Simulation summary

According to LDA on r2SCAN+rVV10 geometries, a free-standing (010) film of 10 cation layers cut from θ (C2/m) Al2O3 (indexed on a 11.8 × 2.9 × 5.6 Å cell, with 6 H2O taken up on each face per 64 Å² cell) (remark: not checked against measurements) has an energy relative to the bulk α (corundum, R-3c) phase and free H2O at 0 K of -31.0 meV per cation and an energy of the crystal that it was cut from relative to the bulk α (corundum, R-3c) phase of 127.8 meV per cation. At the HSE06 hybrid DFT level, a nitrogen dangling bond with three Ga neighbours plus an added F atom, near the interface of Si₃N₄ grown on the polar faces of GaN (1.0 Å into the GaN from interface 2, the N face, (000-1), of GaN against Si3N4) (remark: one site in one model; the passivant doesn't stay bonded at the defect; the defect moves or rebonds away from this site; its depth differs with its charge) shows a net spin moment (charge state -1) of 1 μB, a length of the F atom's shortest bond, to Si (charge state -1) of 1.677 Å, an intrinsic atomic orbital (IAO) charge of the F atom (charge state -1) of -0.57 e and a largest Hirshfeld spin of one atom, on N (charge state -1) of 0.75 μB. According to ωB97M-V/SMD//B3LYP-D4, the aqueous cleavage of the Si-H bond of Si(OH)-H on an edge of a ten-atom cage cut from silicon and capped with H, as on a (100) face (a cluster model of silicon) by water (helped by NH3) (3 further explicit waters, etchant at 1 mol/L, associative path) (remark: this method missed its lab check) has an electronic energy of the reactant complex relative to the separated reactants of -52.6 kJ/mol, an electronic energy of the first transition state relative to the separated reactants (Si-O forms and H transfer) of -14.3 kJ/mol, an electronic energy of the first intermediate relative to the separated reactants (adduct) of -34.1 kJ/mol, an electronic energy of the second intermediate relative to the separated reactants (with the bond broken and a new group on the center) of -2.2 kJ/mol, an electronic energy of the third transition state relative to the separated reactants (H transfer) of 3.3 kJ/mol and an electronic energy of the product complex relative to the separated reactants of -105.5 kJ/mol. At the rev-vdW-DF2 level, the band of the rock of CH3 bonded to N (the 2nd highest in wavenumber of 3 such; one mode per cell) at the reacting site after the step SiMe3* → SiMe2* + Me* (earlier: SiMe3(NMe2) dissociates at its bond to NMe2) on clean Ru(0001) surface (1.0 nm² cell) (remark: not checked against measurements; the product may have lower forms) shows an infrared intensity (per cell, field normal to the surface) of 0.0 km/mol. According to r2SCAN with HSE06 band edges, interstitial Pd in GaAl7N8 [Cm] (an ordered alloy) (remark: a lower state may be missing; not converged with the cell's size) has a zero phonon line (electron capture at charge +1) of 3.22 eV, a relaxation energy (electron capture at charge +1) of 0.64 eV and an emission width at 300 K (electron capture at charge +1) of 0.55 eV. According to r2SCAN meta-GGA, α-Ga₂O₃ (R-3c) with a 3.12% In fraction on the Ga sublattice (1.3×10²¹ cm⁻³) (periodic array of neutral dopants, at the undoped r2SCAN lattice, site symmetry 3) (remark: not checked against measurements) has a mean nearest-neighbor distance of In of 2.124 Å, a shortest nearest-neighbor distance of In of 2.049 Å, a longest nearest-neighbor distance of In of 2.200 Å, a displacement of In from the lattice site of 0.08 Å and a mean nearest-neighbor distance of the replaced atom in the undoped host of 1.999 Å. According to harmonic transition-state theory on r2SCAN+rVV10//rev-vdW-DF2, dissociation of adsorbed N₂H₄ into 2 adsorbed NH₂ on Mo(321) at a Br precoverage of 6.3 nm⁻² (1.11 nm² cell) (remark: the same calculation in rev-vdW-DF2 missed its lab check on clean surfaces' barriers; any barrier to entering the layer is left out) has a log10 of the reaction probability per collision from the gas (300 °C, if the layer doesn't block it) of 0.0. At the RPBE//rev-vdW-DF2 level, CHCHCCHCHC* dissociation into CHCHCCHCH* and C* on Rh(100) (remark: not checked against measurements) shows a reaction energy (each species adsorbed separately) of -0.56 eV. At the LC-ωPBE-D3(BJ)/SMD//B3LYP-D4 level, the aqueous cleavage of the Ge-O bond of GeH(GeH3)2-OH (a cluster model of germanium) by water (3 further explicit waters, in pure water, associative path) (remark: this method missed its lab check; in ωB97M-V/SMD it lies below a neighboring minimum, so is no barrier from that side) shows a Gibbs energy of the first transition state relative to the separated reactants (Ge-O forms and 2 H transfers, 25 °C) of 96.9 kJ/mol and a Gibbs energy of the second transition state relative to the separated reactants (Ge-O breaks and 2 H transfers, 25 °C) of 96.5 kJ/mol. According to r2SCAN molecular dynamics, the recoil ejection of SiCl2 from the surface of α-quartz SiO2(0001) with 9.7 geminal silanols per nm², then modified (OH replaced by Cl: 6.3 per nm²) (kick along the outward normal to the group SiCl2 as a whole, which has 2 Si-O bonds to the surface and whose Si lies 3.86 Å below the highest atom, 1.44 nm² cell at 0 K, one trajectory after a recoil of 27.9 eV, the departing fragment being the kicked atoms with any ligands that hung on them, less any that have broken away) has a force pulling the departing fragment back (at 7.34 fs) of 8.04 eV/Å, a force pulling the departing fragment back (at 14.81 fs) of 8.81 eV/Å, a force pulling the departing fragment back (at 22.57 fs) of 8.51 eV/Å, a force pulling the departing fragment back (at 32.3 fs) of 7.93 eV/Å, a force pulling the departing fragment back (at 44.27 fs) of 1.82 eV/Å and a force pulling the departing fragment back (at 54.77 fs) of 1.11 eV/Å. According to r2SCAN meta-GGA, Pt on Si's site next to interstitial O in diamond cubic Si [Fd-3m] (net spin 0 μB at charge 0 and 1 μB at charge -1) (remark: such values missed their lab check) has an emission width at 0 K (hole capture at charge -1) of 0.10 eV. At the rev-vdW-DF2 on r2SCAN+rVV10 geometries level, one Ar atom in non-crystalline LaAlO₃ (at one cell's lowest site, centred 2.52 Å from the nearest atom of the undisturbed glass, closest contact Ar to O 2.73 Å) (remark: not checked against measurements; a learned potential made the glass) shows a solution energy (from the free gas, negative if bound) of 0.92 eV. According to rev-vdW-DF2, an ordered monolayer of the alcohol C18H38O (R-OH → RO* + H*, R = octadecyl, H* on a surface anion) on clean wz-ZnO(101̄0) surface (4.47 molecules per nm², 3 per cell) (remark: this kind of calculation missed its lab check; protons moved, so the layer isn't quite the equation's product) has a monolayer thickness (from the uncoated surface's top atom to the molecules', not counting H) of 18.8 Å. At the HSE06 ΔSCF on r2SCAN+rVV10 geometries level, a surface Si atom (bonded to 3 N, and to O of the adsorbate; 0.2 Å below the adsorbate-free surface's top heavy atom; one of 2 alike) beside reacted H2O2 (split into 2 × OH (on Si)) on clean β-Si₃N₄(0001) surface (coverage 0.67 per nm²) (remark: its lab check passed, but had no case like this; the surface is metastable, as it has a lower form; other products may be lower) shows a core-level Si 2p3/2 binding energy (from the vacuum level of the adsorbate-free surface, calibrated to one measured line) of 106.83 eV and a core-level Si 2p3/2 binding-energy shift (relative to the substrate's own line) of 0.01 eV. At the ωB97M-V/C-PCM//B3LYP-D4 level, the wet-etch step in which HF in water breaks the In-N bond of the InN cluster model InF₂(H₂O)-NHIn(OH)₂(H₂O) (3 further explicit waters, etchant at 1 mol/L, a path on which the metal first binds the new group) (remark: this method missed its lab check; the metal has fewer neighbors than in many solids, so may react far more easily than its film; the metal may hold too few waters; ωB97M-V's barriers on metals are below measured ones; forms with a further bridge, which can be much lower, were left out) shows a Gibbs energy barrier at 25 °C (largest rise from the reactants or any minimum reached first) of 80.0 kJ/mol and a log10 of the Eyring rate per bond in s⁻¹ (25 °C, 1 mol/L of etchant) of -1.2. At the DFT-LDA level, a bilayer of WSiGeN4 (N-Ge-N-W-N-Si-N from the bottom) on MoSi2N4 sliding from AbBcBbA BaAcAaB to AbBcBbA CbBaBbC stacking (sites lettered from the bottom, anions in capitals, strained to a common lattice) (remark: not checked against measurements) shows a peak interlayer shear stress (out of AbBcBbA BaAcAaB stacking) of 1129 MPa.